Task: estimate the r²SCAN result for tetragonal Ni2RuGa3 (space group P4/mmm, no. 123).
Answer: CIELAB lightness L* 75, CIE 1976 a* coordinate -1, color parameter b* 8 and C* (CIELAB color) 8

Q: What does r²SCAN give for tetragonal CaZrPd6 (space group P4/mmm, no. 123)?
A: The CIELAB lightness L* is 82, the CIE 1976 a* coordinate is -6, the color parameter b* is 3 and the C* (CIELAB color) is 6.

Task: estimate the r2SCAN+rVV10 result for monoclinic Sr2CaLaSe4 (space group P2/m, no. 10).
Answer: CIELAB lightness L* 38, CIE 1976 a* coordinate -2, color parameter b* -12 and C* (CIELAB color) 12

Q: What does r²SCAN give for rhombohedral Li4Y3ThS8 (space group R-3m, no. 166)?
A: The CIELAB lightness L* is 45, the CIE 1976 a* coordinate is -2, the color parameter b* is -9 and the C* (CIELAB color) is 9.

Task: estimate the r²SCAN result for Hf4RhIr2 (space group R-3m).
Answer: CIELAB lightness L* 74, CIE 1976 a* coordinate 0.00, color parameter b* 10 and C* (CIELAB color) 10

Q: What does r²SCAN give for BaSrPdAu (space group Amm2)?
A: The CIELAB lightness L* is 72, the CIE 1976 a* coordinate is 5, the color parameter b* is -3 and the C* (CIELAB color) is 6.

Q: What does r²SCAN give for orthorhombic TiTa2B4 (space group Immm, no. 71)?
A: The CIELAB lightness L* is 77, the CIE 1976 a* coordinate is 0.00, the color parameter b* is 4 and the C* (CIELAB color) is 4.

Task: estimate the r²SCAN result for cubic Y8S7 (space group Fm-3m, no. 225).
Answer: CIELAB lightness L* 82, CIE 1976 a* coordinate 2, color parameter b* 14 and C* (CIELAB color) 14